DFT results

crystal  space group  method  tuned percentage of short-range HF exchange [%]  spread Ω of the Wannier function used in the optimal tuning [Å²]
orthorhombic tantalum dioxide chloride (TaO2Cl)  Cmcm  an optimally tuned hybrid (PBE-based)  44.0  1.40